DFT results

1. YbVO4 (I41/amd): PBE+U (remark: the same as without the splitting, since it is a metal in PBE+U) maximum phonon frequency at Γ with the non-analytical term correction 866 cm⁻¹